Computed values

CsCeSn2Cl8 (space group P-1) | r2SCAN+U | V/N: 34.5 Å3/atom
ZrPdPt4 (space group Cmcm) | r2SCAN meta-GGA | Zr–Pd nearest-neighbor distance: 2.78 angstrom | first-neighbor distance r(Pt–Pt): 2.79 angstrom
NbV2W2 (space group R-3m) | r2SCAN meta-GGA | modulus of rigidity: 50.9 GPa | E-modulus: 142 GPa | negative ratio of transverse to axial strain: 0.40 | density ρ: 12.2 g cm⁻³ | B: 230 GPa | universal anisotropy index A^U: 0.93
AgPb2NpO8 (space group C2/m) | r2SCAN meta-GGA | DOS at E_F with SOC: 0.10 per eV per atom
Sc4NiPdCu2 (space group R-3m) | r2SCAN meta-GGA | zz component of the Ni electric-field-gradient tensor in its principal axis system: 0.92 ×10²¹ V/m² | EFG asymmetry parameter η at the Ni site: 0.00 | abs(C_Q) for Ni: 3.61 MHz | position of the highest-frequency peak in the nickel NQR spectrum: 1.80 MHz | zz component of the Pd electric-field-gradient tensor in its principal axis system: -1.27 ×10²¹ V/m² | EFG asymmetry parameter η at the Pd site: 0.00
Sr5Sb4 (space group Cmce) | r2SCAN+rVV10 | average Bader charge of Sr: 1.38 e | average Bader charge of Sb: -1.73 e
Nb2Ru3Ge2 (space group R3m), 99Ru nuclear gamma resonance (NGR) spectrum | r2SCAN meta-GGA | site-averaged isomer shift δ_IS (rel. to Ru metal): -0.32 mm/s
Nb2V4Co3C3 (space group C2/c) | r2SCAN meta-GGA | plasma frequency: 2.32 eV | root-mean-square Fermi velocity: 2.03 ×10⁵ m/s | product of electrical resistivity ρ and carrier mean free path λ: 20.1 ×10⁻¹⁶ Ω m² | ω_p,min: 2.00 eV | largest principal value of ω_p: 2.62 eV | resistivity–mean free path product along the best axis: 16.5 ×10⁻¹⁶ Ω m²
InHfTaO6 (space group P-31c) | r2SCAN meta-GGA | non-SOC r2SCAN band gap: 3.60 eV
Mg3CuSn (space group Pmma) | r2SCAN meta-GGA | zz component of the Cu electric-field-gradient tensor in its principal axis system: 0.74 ×10²¹ V/m² | EFG asymmetry parameter η at the Cu site: 0.00 | abs(C_Q) for Cu: 3.95 MHz | position of the highest-frequency peak in the copper NQR spectrum: 1.98 MHz | zz component of the Sn electric-field-gradient tensor in its principal axis system: 8.41 ×10²¹ V/m² | EFG asymmetry parameter η at the Sn site: 0.30
Na2LiSrBr5 (space group Cmc21) | r2SCAN+rVV10 | conduction-band effective mass along c: 0.37 m_0 | m_e* along a: 0.38 m_0 | effective electron mass in the b direction: 0.38 m_0
MnPd12Cu6 (space group R-3) | r2SCAN meta-GGA | net spin moment: 0.00 μ_B/atom
stage-1 potassium graphite | r2SCAN meta-GGA | reflectivity (450 nm): 2 % | reflectivity (550 nm): 50 % | reflectivity (633 nm): 58 % | reflectivity (650 nm): 59 %
Fr2PoBr6 (space group Fm-3m) | r2SCAN+rVV10 | E_form: -1.31 eV/atom
Zr6MnBi2 (space group P-62m) | r2SCAN meta-GGA | net spin moment: 0.00 μ_B/atom
SrCa2LaS4 (space group P2/m) | r2SCAN meta-GGA | V/N: 24.7 Å3/atom